Task: estimate the r2SCAN+U result for MgZnMnO4 (Imma) (at 600 K).
Answer: phonon thermal conductivity 8.8 W/mK, isotopically pure lattice thermal conductivity 8.9 W/mK, κph with boundary scattering for 100 nm grains 6.0 W/mK, thermal diffusivity of the lattice 2.4 mm²/s, isochoric heat capacity Cv 3.72 MJ/(m³ K) and heat-capacity-weighted mean anharmonic linewidth relative to frequency (%) 2.1

Task: estimate the r2SCAN+rVV10 result for Mg3In2S6 (R3) (at 600 K).
Answer: phonon thermal conductivity 1.9 W/mK, isotopically pure lattice thermal conductivity 2.0 W/mK, κph with boundary scattering for 100 nm grains 1.4 W/mK, thermal diffusivity of the lattice 1.2 mm²/s, isochoric heat capacity Cv 1.65 MJ/(m³ K) and heat-capacity-weighted mean anharmonic linewidth relative to frequency (%) 3.3